Simulation summary

compound & case & theory & remark & result \\
\hline
gaseous Ru(MeCp)(dmpd) & name: (2,4-dimethylpentadienyl)(methylcyclopentadienyl)ruthenium & binary-encounter-Bethe (BEB) theory on G0W0 levels//ωB97X-D3(BJ) & not checked against measurements & rate coefficient for ionization by electron impact (Maxwell–Boltzmann distribution, k_BT_e = 2 eV) 2.6e-15 m³/s; rate coefficient for ionization by electron impact (Maxwell–Boltzmann distribution, k_BT_e = 3 eV) 1.5e-14 m³/s; rate coefficient for ionization by electron impact (Maxwell–Boltzmann distribution, k_BT_e = 5 eV) 7.4e-14 m³/s; rate coefficient for ionization by electron impact (Maxwell–Boltzmann distribution, k_BT_e = 10 eV) 3.3e-13 m³/s \\
gaseous hfac & name: the neutral radical of the hexafluoroacetylacetonato ligand & binary-encounter-Bethe (BEB) theory on G0W0 levels//ωB97X-D3(BJ) & not checked against measurements & rate coefficient for ionization by electron impact (Maxwell–Boltzmann distribution, k_BT_e = 2 eV) 7.9e-17 m³/s; rate coefficient for ionization by electron impact (Maxwell–Boltzmann distribution, k_BT_e = 3 eV) 9.9e-16 m³/s; rate coefficient for ionization by electron impact (Maxwell–Boltzmann distribution, k_BT_e = 5 eV) 9.7e-15 m³/s; rate coefficient for ionization by electron impact (Maxwell–Boltzmann distribution, k_BT_e = 10 eV) 7.4e-14 m³/s \\
gaseous ZnCl(hfac) & name: chloro(hexafluoroacetylacetonato)zinc & binary-encounter-Bethe (BEB) theory on G0W0 levels//ωB97X-D3(BJ) & not checked against measurements & rate coefficient for ionization by electron impact (Maxwell–Boltzmann distribution, k_BT_e = 2 eV) 2.1e-16 m³/s; rate coefficient for ionization by electron impact (Maxwell–Boltzmann distribution, k_BT_e = 3 eV) 2.1e-15 m³/s; rate coefficient for ionization by electron impact (Maxwell–Boltzmann distribution, k_BT_e = 5 eV) 1.7e-14 m³/s; rate coefficient for ionization by electron impact (Maxwell–Boltzmann distribution, k_BT_e = 10 eV) 1.1e-13 m³/s \\
gaseous Zr(OMe)4 & name: tetramethoxozirconium & binary-encounter-Bethe (BEB) theory on G0W0 levels//ωB97X-D3(BJ) & not checked against measurements & rate coefficient for ionization by electron impact (Maxwell–Boltzmann distribution, k_BT_e = 2 eV) 5.5e-16 m³/s; rate coefficient for ionization by electron impact (Maxwell–Boltzmann distribution, k_BT_e = 3 eV) 4.6e-15 m³/s; rate coefficient for ionization by electron impact (Maxwell–Boltzmann distribution, k_BT_e = 5 eV) 3e-14 m³/s; rate coefficient for ionization by electron impact (Maxwell–Boltzmann distribution, k_BT_e = 10 eV) 1.6e-13 m³/s \\
gaseous BiPh3 & name: triphenylbismuth & binary-encounter-Bethe (BEB) theory on G0W0 levels//ωB97X-D3(BJ) & not checked against measurements & rate coefficient for ionization by electron impact (Maxwell–Boltzmann distribution, k_BT_e = 2 eV) 2.2e-15 m³/s; rate coefficient for ionization by electron impact (Maxwell–Boltzmann distribution, k_BT_e = 3 eV) 1.5e-14 m³/s; rate coefficient for ionization by electron impact (Maxwell–Boltzmann distribution, k_BT_e = 5 eV) 8.1e-14 m³/s; rate coefficient for ionization by electron impact (Maxwell–Boltzmann distribution, k_BT_e = 10 eV) 3.7e-13 m³/s \\
gaseous Si(OEt)3 & name: triethoxosilicon & binary-encounter-Bethe (BEB) theory on G0W0 levels//ωB97X-D3(BJ) & not checked against measurements & rate coefficient for ionization by electron impact (Maxwell–Boltzmann distribution, k_BT_e = 2 eV) 5.6e-16 m³/s; rate coefficient for ionization by electron impact (Maxwell–Boltzmann distribution, k_BT_e = 3 eV) 4.5e-15 m³/s; rate coefficient for ionization by electron impact (Maxwell–Boltzmann distribution, k_BT_e = 5 eV) 3e-14 m³/s; rate coefficient for ionization by electron impact (Maxwell–Boltzmann distribution, k_BT_e = 10 eV) 1.7e-13 m³/s \\
gaseous RuH2 & name: ruthenium dihydride & binary-encounter-Bethe (BEB) theory on Hartree-Fock orbitals with an ωB97M-V threshold & not checked against measurements & rate coefficient for ionization by electron impact (Maxwell–Boltzmann distribution, k_BT_e = 2 eV) 4.9e-16 m³/s; rate coefficient for ionization by electron impact (Maxwell–Boltzmann distribution, k_BT_e = 3 eV) 3.1e-15 m³/s; rate coefficient for ionization by electron impact (Maxwell–Boltzmann distribution, k_BT_e = 5 eV) 1.6e-14 m³/s \\
gaseous SiMe3(vinyl) & name: vinyltrimethylsilane & binary-encounter-Bethe (BEB) theory on G0W0 levels//ωB97X-D3(BJ) & not checked against measurements & rate coefficient for ionization by electron impact (Maxwell–Boltzmann distribution, k_BT_e = 2 eV) 3.9e-16 m³/s; rate coefficient for ionization by electron impact (Maxwell–Boltzmann distribution, k_BT_e = 3 eV) 3.5e-15 m³/s; rate coefficient for ionization by electron impact (Maxwell–Boltzmann distribution, k_BT_e = 5 eV) 2.4e-14 m³/s; rate coefficient for ionization by electron impact (Maxwell–Boltzmann distribution, k_BT_e = 10 eV) 1.3e-13 m³/s \\
gaseous HfCl4 & name: hafnium tetrachloride & binary-encounter-Bethe (BEB) theory on G0W0 levels//ωB97X-D3(BJ) & not checked against measurements & rate coefficient for ionization by electron impact (Maxwell–Boltzmann distribution, k_BT_e = 2 eV) 2.4e-16 m³/s; rate coefficient for ionization by electron impact (Maxwell–Boltzmann distribution, k_BT_e = 3 eV) 2.7e-15 m³/s; rate coefficient for ionization by electron impact (Maxwell–Boltzmann distribution, k_BT_e = 5 eV) 2.1e-14 m³/s; rate coefficient for ionization by electron impact (Maxwell–Boltzmann distribution, k_BT_e = 10 eV) 1.2e-13 m³/s \\
gaseous GaF3(NCMe) & name: (acetonitrile)trifluorogallium & binary-encounter-Bethe (BEB) theory on G0W0 levels//ωB97X-D3(BJ) & not checked against measurements & rate coefficient for ionization by electron impact (Maxwell–Boltzmann distribution, k_BT_e = 2 eV) 5.5e-17 m³/s; rate coefficient for ionization by electron impact (Maxwell–Boltzmann distribution, k_BT_e = 3 eV) 8e-16 m³/s; rate coefficient for ionization by electron impact (Maxwell–Boltzmann distribution, k_BT_e = 5 eV) 8.1e-15 m³/s; rate coefficient for ionization by electron impact (Maxwell–Boltzmann distribution, k_BT_e = 10 eV) 5.8e-14 m³/s \\
gaseous TaPhF4 & name: tetrafluoro(phenyl)tantalum & binary-encounter-Bethe (BEB) theory on G0W0 levels//ωB97X-D3(BJ) & not checked against measurements & rate coefficient for ionization by electron impact (Maxwell–Boltzmann distribution, k_BT_e = 2 eV) 3.8e-16 m³/s; rate coefficient for ionization by electron impact (Maxwell–Boltzmann distribution, k_BT_e = 3 eV) 3.2e-15 m³/s; rate coefficient for ionization by electron impact (Maxwell–Boltzmann distribution, k_BT_e = 5 eV) 2.3e-14 m³/s; rate coefficient for ionization by electron impact (Maxwell–Boltzmann distribution, k_BT_e = 10 eV) 1.3e-13 m³/s \\
gaseous Co(acac)(CO) & name: (acetylacetonato)(carbonyl)cobalt & binary-encounter-Bethe (BEB) theory on G0W0 levels//ωB97X-D3(BJ) & not checked against measurements & rate coefficient for ionization by electron impact (Maxwell–Boltzmann distribution, k_BT_e = 2 eV) 7.2e-16 m³/s; rate coefficient for ionization by electron impact (Maxwell–Boltzmann distribution, k_BT_e = 3 eV) 4.8e-15 m³/s; rate coefficient for ionization by electron impact (Maxwell–Boltzmann distribution, k_BT_e = 5 eV) 2.9e-14 m³/s; rate coefficient for ionization by electron impact (Maxwell–Boltzmann distribution, k_BT_e = 10 eV) 1.5e-13 m³/s \\
gaseous HfCl4(thf) & name: tetrachloro(tetrahydrofuran)hafnium & binary-encounter-Bethe (BEB) theory on G0W0 levels//ωB97X-D3(BJ) & not checked against measurements & rate coefficient for ionization by electron impact (Maxwell–Boltzmann distribution, k_BT_e = 2 eV) 5.2e-16 m³/s; rate coefficient for ionization by electron impact (Maxwell–Boltzmann distribution, k_BT_e = 3 eV) 5.1e-15 m³/s; rate coefficient for ionization by electron impact (Maxwell–Boltzmann distribution, k_BT_e = 5 eV) 3.7e-14 m³/s; rate coefficient for ionization by electron impact (Maxwell–Boltzmann distribution, k_BT_e = 10 eV) 2e-13 m³/s \\
gaseous RuCpEt(CO)2 & name: dicarbonyl(cyclopentadienyl)(ethyl)ruthenium & binary-encounter-Bethe (BEB) theory on G0W0 levels//ωB97X-D3(BJ) & not checked against measurements & rate coefficient for ionization by electron impact (Maxwell–Boltzmann distribution, k_BT_e = 2 eV) 1.1e-15 m³/s; rate coefficient for ionization by electron impact (Maxwell–Boltzmann distribution, k_BT_e = 3 eV) 7.7e-15 m³/s; rate coefficient for ionization by electron impact (Maxwell–Boltzmann distribution, k_BT_e = 5 eV) 4.4e-14 m³/s; rate coefficient for ionization by electron impact (Maxwell–Boltzmann distribution, k_BT_e = 10 eV) 2.1e-13 m³/s \\
gaseous Ta(NtBu)(NEtMe) & name: (tert-butylimido)(ethylmethylamido)tantalum & binary-encounter-Bethe (BEB) theory on Hartree-Fock orbitals with an ωB97M-V threshold & not checked against measurements & rate coefficient for ionization by electron impact (Maxwell–Boltzmann distribution, k_BT_e = 2 eV) 2.7e-15 m³/s; rate coefficient for ionization by electron impact (Maxwell–Boltzmann distribution, k_BT_e = 3 eV) 1.2e-14 m³/s; rate coefficient for ionization by electron impact (Maxwell–Boltzmann distribution, k_BT_e = 5 eV) 5.3e-14 m³/s \\
gaseous TaO(OH)(OtBu)2 & name: bis(tert-butoxo)(hydroxo)oxotantalum & binary-encounter-Bethe (BEB) theory on G0W0 levels//ωB97X-D3(BJ) & not checked against measurements & rate coefficient for ionization by electron impact (Maxwell–Boltzmann distribution, k_BT_e = 2 eV) 5.2e-16 m³/s; rate coefficient for ionization by electron impact (Maxwell–Boltzmann distribution, k_BT_e = 3 eV) 5.2e-15 m³/s; rate coefficient for ionization by electron impact (Maxwell–Boltzmann distribution, k_BT_e = 5 eV) 3.9e-14 m³/s; rate coefficient for ionization by electron impact (Maxwell–Boltzmann distribution, k_BT_e = 10 eV) 2.2e-13 m³/s \\